DFT results

Calculations on CH3N(CH3)CH2CH2N(CH2)CH2 adsorbed on CoSi2(110) exposing both Co and Si atoms with rev-vdW-DF2 yield a closest C(ads)–Co(surf) contact of 2.04 angstrom, a closest C(ads)–Si(surf) contact of 1.96 angstrom, a closest N(ads)–Si(surf) contact of 1.92 angstrom, a closest N(ads)–Co(surf) contact of 2.30 angstrom, a longest C–N bond in the adsorbed species of 1.53 angstrom and an adsorbate C–C bond length of 1.51 angstrom.